Simulation summary

Compound & Space group & Theory & Result \\
\hline
In3 Sn1 & Pm$\bar{3}$m, No. 221 & r2SCAN+rVV10 & ω$_p$,a 9.99 eV; plasma frequency along the b axis 9.99 eV; ω$_p$ (E ∥ c) 9.99 eV; maximum plasma frequency over all directions 9.99 eV \\
Bi1 Sb2 Te1 & R3m, No. 160 & r2SCAN+rVV10 & ω$_p$,a 8.70 eV; plasma frequency along the b axis 8.70 eV; ω$_p$ (E ∥ c) 9.00 eV; maximum plasma frequency over all directions 9.00 eV \\
Bi3 Pb1 & P$\bar{3}$m1, No. 164 & r2SCAN+rVV10 & ω$_p$,a 2.05 eV; plasma frequency along the b axis 2.05 eV; ω$_p$ (E ∥ c) 1.87 eV; maximum plasma frequency over all directions 2.05 eV \\
As2 Cs1 Hf1 Te4 Zr3 & Pm, No. 6 & r2SCAN & ω$_p$,a 3.68 eV; plasma frequency along the b axis 3.43 eV; ω$_p$ (E ∥ c) 0.33 eV; middle plasma frequency divided by the lowest 10.5 \\
Cs1 Ni2 Te2 & I4/mmm, No. 139 & r2SCAN & ω$_p$,a 3.65 eV; plasma frequency along the b axis 3.65 eV; ω$_p$ (E ∥ c) 0.39 eV \\
Ba2 Pd1 Rb6 & P$\bar{3}$m1, No. 164 & r2SCAN+rVV10 & ω$_p$,a 3.45 eV; plasma frequency along the b axis 3.45 eV; ω$_p$ (E ∥ c) 2.64 eV; maximum plasma frequency over all directions 3.45 eV \\
Ge2 Si1 Y1 & Cmcm, No. 63 & r2SCAN+rVV10 & ω$_p$,a 5.86 eV; plasma frequency along the b axis 2.87 eV; ω$_p$ (E ∥ c) 6.29 eV; maximum plasma frequency over all directions 6.29 eV \\
Mo3 S4 & R$\bar{3}$, No. 148 & r2SCAN+rVV10 & ω$_p$,a 1.70 eV; plasma frequency along the b axis 1.70 eV; ω$_p$ (E ∥ c) 1.60 eV; maximum plasma frequency over all directions 1.70 eV \\
Ag3 Cd1 In4 & P1, No. 1 & r2SCAN+rVV10 & ω$_p$,a 5.97 eV; plasma frequency along the b axis 5.89 eV; ω$_p$ (E ∥ c) 5.53 eV; maximum plasma frequency over all directions 6.25 eV \\
Ca1 Mg2 Sn2 & P$\bar{3}$m1, No. 164 & r2SCAN+rVV10 & ω$_p$,a 3.69 eV; plasma frequency along the b axis 3.69 eV; ω$_p$ (E ∥ c) 6.06 eV; maximum plasma frequency over all directions 6.06 eV \\
LuTe & P63/mmc & r2SCAN+rVV10 & ω$_p$,a 3.45 eV; plasma frequency along the b axis 3.45 eV; ω$_p$ (E ∥ c) 4.05 eV; maximum plasma frequency over all directions 4.05 eV \\
Bi1 In1 Sn2 & Pmmn, No. 59 & r2SCAN+rVV10 & ω$_p$,a 7.73 eV; plasma frequency along the b axis 7.23 eV; ω$_p$ (E ∥ c) 6.89 eV; maximum plasma frequency over all directions 7.73 eV \\
F2 O1 Ta1 & P4/mmm, No. 123 & r2SCAN+rVV10 & ω$_p$,a 2.33 eV; plasma frequency along the b axis 2.33 eV; ω$_p$ (E ∥ c) 4.36 eV; maximum plasma frequency over all directions 4.36 eV \\
Au3 Sb1 Sn2 & P6$_3$/mmc, No. 194 & r2SCAN+rVV10 & ω$_p$,a 7.11 eV; plasma frequency along the b axis 7.11 eV; ω$_p$ (E ∥ c) 6.60 eV; maximum plasma frequency over all directions 7.11 eV \\
Hf2 Sb3 & P4/nmm, No. 129 & r2SCAN+rVV10 & ω$_p$,a 4.36 eV; plasma frequency along the b axis 4.36 eV; ω$_p$ (E ∥ c) 1.13 eV; maximum plasma frequency over all directions 4.36 eV \\
KNbO2F & P4/mmm & r2SCAN & ω$_p$,a 4.46 eV; plasma frequency along the b axis 4.46 eV; ω$_p$ (E ∥ c) 0.13 eV \\
Li1 Mg1 O6 Ti1 W1 & R3, No. 146 & r2SCAN+rVV10 & ω$_p$,a 1.78 eV; plasma frequency along the b axis 1.78 eV; ω$_p$ (E ∥ c) 2.43 eV; maximum plasma frequency over all directions 2.43 eV \\
TaZn2 & Fd-3m & r2SCAN+rVV10 & ω$_p$,a 4.17 eV; plasma frequency along the b axis 4.17 eV; ω$_p$ (E ∥ c) 4.17 eV; maximum plasma frequency over all directions 4.17 eV \\
Ir1 Zn2 & Cmcm, No. 63 & r2SCAN+rVV10 & ω$_p$,a 4.13 eV; plasma frequency along the b axis 4.17 eV; ω$_p$ (E ∥ c) 6.95 eV; maximum plasma frequency over all directions 6.95 eV \\
rocksalt GaTe & Fm$\bar{3}$m, No. 225 & r2SCAN+rVV10 & ω$_p$,a 7.77 eV; plasma frequency along the b axis 7.77 eV; ω$_p$ (E ∥ c) 7.77 eV; maximum plasma frequency over all directions 7.77 eV \\
Cu3 In1 & I4/mmm, No. 139 & r2SCAN+rVV10 & ω$_p$,a 9.11 eV; plasma frequency along the b axis 9.11 eV; ω$_p$ (E ∥ c) 9.71 eV; maximum plasma frequency over all directions 9.71 eV \\
Te3 Zr2 & R$\bar{3}$, No. 148 & r2SCAN+rVV10 & ω$_p$,a 3.01 eV; plasma frequency along the b axis 3.01 eV; ω$_p$ (E ∥ c) 0.82 eV; maximum plasma frequency over all directions 3.01 eV \\
Cs4 Pd1 & I4/mmm, No. 139 & r2SCAN+rVV10 & ω$_p$,a 1.43 eV; plasma frequency along the b axis 1.43 eV; ω$_p$ (E ∥ c) 1.70 eV; maximum plasma frequency over all directions 1.70 eV \\
Sn2 Te3 & R$\bar{3}$m, No. 166 & r2SCAN+rVV10 & ω$_p$,a 3.92 eV; plasma frequency along the b axis 3.92 eV; ω$_p$ (E ∥ c) 3.67 eV; maximum plasma frequency over all directions 3.92 eV \\